First-principles data

When BiYS (P4/nmm, tetragonal) is calculated with r2SCAN, the average volume per atom is 25.6 A^3/atom.

When CuNi₂Pd₄Co (P4mm, tetragonal) is calculated with PET-OMat-S (machine-learned potential) (remark: without LO-TO splitting), the highest phonon wavenumber at q = 0 (without LO–TO splitting) is 233 cm⁻¹.

When C₂H₆Mg (P2₁/c, monoclinic) is calculated with rVV10, the formation energy per atom is -0.12 eV atom⁻¹.

When Sn₂SSe (Pmn2₁, orthorhombic) is calculated with r²SCAN+rVV10, the average volume per atom is 25.9 A^3/atom.